First-principles data

formula, symmetry, system, method, result
IrUGe(101) surface, "Pnma, #62", slab: large, RPBE, ΔE_ads(CO) at the RPBE level -1.147 eV
Fe2Hf3Si3, "Cmcm, #63", -, r²SCAN+rVV10, average volume per atom 15.3 A^3/atom
CaLu2O4, Cmcm, (131) surface, r2SCAN meta-GGA, surface energy σ 1.30 J/m²
NaCaFeReO6, P21, "neutral O vacancy, O-rich", r2SCAN meta-GGA, formation enthalpy 4.00 eV